Within PBEsol ΔSCF on r2SCAN+rVV10 geometries, a Ti atom (in C9H21O3Ti; bonded to 3 O, and to N of the surface) of the adsorbed product of the step Ti(OiPr)4 → Ti(OiPr)3* + OiPr* on bare TiN(100) (coverage 0.86 per nm²) (remark: not checked against measurements; not fully relaxed in its magnetic state; the product may have lower forms; less sure for a transition metal in a compound) is found to have a core-level Ti 2p3/2 binding-energy shift (relative to Ti bonded to 4 O in gaseous Ti(OiPr)4, after adding the adsorbate-free surface's work function) of -4.27 eV.
A surface Ti atom (bonded to 5 O, and to N of the adsorbate; 0.7 Å below the adsorbate-free surface's top heavy atom; one of 2 alike) beside intact adsorbed SiH(NMe2)3 on bare anatase TiO2(101) (coverage 0.86 per nm²) was studied in r2SCAN ΔSCF on r2SCAN+rVV10 geometries (remark: its lab check passed, but had no case like this; at best metastable, as a reacted form is lower; less sure, as electrons probably drifted into a level that the hole pulls down; less sure for a transition metal in a compound), where its Ti 2p3/2 core-level shift with respect to the substrate line equals -0.10 eV and its relaxation contribution to the Ti 2p3/2 chemical shift with respect to the substrate peak equals 0.02 eV.
A surface Ti atom (bonded to 8 Si, and to Cl of the adsorbate; 0.1 Å above the adsorbate-free surface's top heavy atom; one of 2 alike) beside reacted MoOCl4 (split into Cl2Mo (on Si and Ti), O (on Si and Ti) and 2 × Cl (on Ti)) on bare C54-TiSi2(001) (coverage 0.64 per nm²) was studied in r2SCAN ΔSCF on r2SCAN+rVV10 geometries (remark: its lab check passed, but had no case like this; the thin slab distorts; the surface is metastable, as it has a lower form; other products may be lower), where its Ti 2p3/2 core-level shift with respect to the substrate line equals 0.89 eV, its Ti 2p3/2 core-level shift excluding final-state screening, relative to the same line of the substrate equals 1.12 eV and its relaxation contribution to the Ti 2p3/2 chemical shift with respect to the substrate peak equals -0.23 eV.